Simulation summary

We ran PET-OMAD-S (machine-learned potential) on In3Ga2AsSb4 in R3m (-2.25% uniaxial strain along [0001], other dimensions held) (remark: without LO-TO splitting) and found that its highest zone-center phonon frequency is 247 cm⁻¹.

We ran PET-OMat-S (machine-learned potential) on Ag2BC2 in I4/mmm (on the lattice of Mg2BC2) (remark: without LO-TO splitting) and found that its highest zone-center phonon frequency is 1606 cm⁻¹.

We ran MACE-MPA-0 (machine-learned potential) on Si5C in P3m1 (+1.6% biaxial strain in the (0001) plane, other dimensions held) (remark: without LO-TO splitting) and found that its highest zone-center phonon frequency is 623 cm⁻¹.

When HfFe4Au in F-43m is calculated with hybrid DFT (HSE06) (remark: without LO-TO splitting), the highest zone-center phonon frequency is 357 cm⁻¹.